Calculated properties

Within rSCAN, CdRhNiPb (F-43m, cubic) is found to have a density of electronic states g(E) within roughly 0.2 eV on either side of the Fermi level of 0.756 states/eV per atom and a mean carrier speed at the Fermi energy of 4.643 10⁵ m/s.

Within hybrid DFT (HSE06), ordered In3P0.5Sb0.5Bi2 (P3m1, trigonal) (remark: doubtful: it includes the strain energy of another functional's geometry) is found to have an E_f of -0.08 eV/atom.

Within DFT-PBEsol, VCu3 (Pm-3m, cubic) (remark: without LO-TO splitting) is found to have a highest optical phonon frequency at Γ of 258 cm⁻¹.

TiRhPdCu (Pmmm) (on the lattice of ZrRhPdCu) was studied in vdW-DF3-opt1, where its density of electronic states g(E) within roughly 0.2 eV on either side of the Fermi level equals 0.341 states/eV per atom and its mean carrier speed at the Fermi energy equals 2.821 10⁵ m/s.

Within PET-OMat-S+D3(BJ) (machine-learned potential), AgBS2 (C2/c, monoclinic) is found to have a lowest zone-center optical phonon frequency (negative if imaginary) of 46.38 cm⁻¹.

ZrCu2Sn2 (I4/mmm, tetragonal) was studied in DFT (r2SCAN) (remark: without LO-TO splitting), where its highest optical phonon frequency at Γ equals 219 cm⁻¹.

Within DFT (r2SCAN), SrLaF5 (C2/c) is found to have an average high-frequency dielectric constant of 2.436 and a zero-frequency electronic refractive index (directional average) of 1.561.

CdPb2S3 (Immm, orthorhombic) was studied in hybrid DFT (HSE06), where its E_f equals -0.58 eV/atom.

Ni2AuZn3 (P4/mmm, tetragonal) was studied in WC, where its density of electronic states g(E) within roughly 0.2 eV on either side of the Fermi level equals 0.413 states/eV per atom.

Within hybrid DFT (HSE06), VRuP (F-43m, cubic) (fixed VRuAs cell) is found to have a calculated bandgap energy of 1.18 eV.

Within DFT (r2SCAN), ScCoSi (P4/nmm, tetragonal) is found to have a V/N of 15.1 A^3/atom.

BaZnOTe (P63mc) was studied in DFT-PBEsol (remark: without LO-TO splitting), where its highest optical phonon frequency at Γ equals 557 cm⁻¹.